[HSE06] antiperovskite Co3InN: magnetic moment per atom = 0.60 Bohr magnetons per atom